Computed values

Crystal  Space group  System  Functional  Remark  Result
PRu2SiSr  I4mm, #107  (100) facet, slab thickness = 4.1 Å  r2SCAN+D3(BJ)-ATM  -  density of states within about 0.2 eV of the Fermi level 0.643 states/eV per atom
PtSc6Se2  P-62m, #189  (10-10) facet, slab thickness = 19.4 Å  HSE06  -  density of states within about 0.2 eV of the Fermi level 0.754 states/eV per atom
Ti5VGa6  Immm  (001) surface, 17.5 Å film  PBEsol  -  density of states within about 0.2 eV of the Fermi level 0.733 states/eV per atom
IrRu3  P63/mmc, #194  (0001) facet, slab thickness = 8.6 Å  vdW-DF3-opt1  -  density of states within about 0.2 eV of the Fermi level 1.159 states/eV per atom
MoS4Ta  Pmma, #51  nanosheet, layer count 2  vdW-DF3-opt2  -  density of states within about 0.2 eV of the Fermi level 0.474 states/eV per atom
Au6SiSr  R-3m, #166  -  HSE06  -  density of states within about 0.2 eV of the Fermi level 0.295 states/eV per atom
Mo3Nb2Ti  Cmm2, #35  -  MS-B86bl  -  density of states within about 0.2 eV of the Fermi level 0.993 states/eV per atom
Ba2SrZn  P4mm, #99  -  PBEsol  -  density of states within about 0.2 eV of the Fermi level 1.255 states/eV per atom; mean Fermi velocity 3.064 10⁵ m/s
CuSr2  I4/mcm, #140  (101) facet, slab thickness = 12.9 Å  r2SCAN+SOC  -  density of states within about 0.2 eV of the Fermi level 0.744 states/eV per atom
AlIr4  -  thin (100)-oriented layer, slab thickness ca. 9 Å, Miller indices {310} referred to the underlying cubic lattice  vdW-DF  -  density of states within about 0.2 eV of the Fermi level 0.885 states/eV per atom
LuSn2  Cmcm  -  HSE12  -  density of states within about 0.2 eV of the Fermi level 0.324 states/eV per atom
As2BaFeMn  I-4m2, #119  -  HSE03  -  density of states within about 0.2 eV of the Fermi level 0.257 states/eV per atom; spin polarisation near the Fermi level 77.25 %; largest spin moment on one atom 4.143 μB
NiAs-type AlP  P63/mmc  (10-10) surface, 9.3 Å film  r²SCAN  -  density of states within about 0.2 eV of the Fermi level 0.179 states/eV per atom
Mn2SSe2  R-3m, #166  -  r2SCAN+rVV10  -  density of states within about 0.2 eV of the Fermi level 0.277 states/eV per atom; spin polarisation near the Fermi level 99.93 %; shear modulus (Hill average) 21.53 GPa; Young's modulus (Hill average) 55.27 GPa; elastic constant C11 111.2 GPa; elastic constant C12 37.18 GPa
La5SSe4  I4/mmm, #139  -  mBEEF  -  density of states within about 0.2 eV of the Fermi level 0.621 states/eV per atom
Au2Nb  P6/mmm, #191  (11-20) facet, slab thickness = 4.6 Å  HISS  -  density of states within about 0.2 eV of the Fermi level 0.928 states/eV per atom
CrIr2Zn  P4/mmm, #123  (110) facet, slab thickness = 3.8 Å  PBEsol  -  density of states within about 0.2 eV of the Fermi level 1.178 states/eV per atom
Co2Ni  I41/amd, #141  (001) facet, slab thickness = 15.5 Å  HSE06  doubtful: the run may have ended in a false, metastable or unconverged electronic or spin state  density of states within about 0.2 eV of the Fermi level 0.279 states/eV per atom; spin polarisation near the Fermi level -36.29 %; largest spin moment on one atom 2.160 μB
Ag2NiZn5  I4/mmm, #139  -  PBEsol  -  density of states within about 0.2 eV of the Fermi level 0.287 states/eV per atom; shear modulus (Hill average) 29.25 GPa; Young's modulus (Hill average) 81.32 GPa; elastic constant C11 174.7 GPa; elastic constant C12 76.38 GPa; elastic constant C13 121.3 GPa
L12 Au3Cu  -  (311) facet, slab thickness = 3.6 Å  HSE06  doubtful  density of states within about 0.2 eV of the Fermi level 0.227 states/eV per atom
La3N3Ni2P2  I4/mmm, #139  -  HSE06  -  density of states within about 0.2 eV of the Fermi level 0.256 states/eV per atom
Ga3Al2P2Sb3  R3m  -  PBEsol  -  density of states within about 0.2 eV of the Fermi level 0.030 states/eV per atom
Hf5MoRu4  P4/mmm, #123  (110) facet, slab thickness = 9.1 Å  HISS  -  density of states within about 0.2 eV of the Fermi level 0.517 states/eV per atom
C4MoTa2W  P3m1, #156  -  r²SCAN  -  density of states within about 0.2 eV of the Fermi level 0.396 states/eV per atom